GGA-PBEsol predicts that CsRbK2Sr4Bi4 [I4mm] has a volume of 46 Å3/atom.

r2SCAN+D3(BJ) predicts that LaSiTe3 [P-31m, #162] has a volume of 37 Å3/atom.

HSE gives Ba3SSe2 [P-3m1] (+2% biaxial strain in the (11-20) plane) a calculated minimum vertical band gap of 3.080 eV, a strain-induced change in total energy of 6.261 meV/atom and an average in-plane normal stress (+ tensile, − compressive) of 1.437 GPa.

r2SCAN+D3(BJ) predicts that C8H9N3O2S2 [P-1] has a K0 of 14 GPa.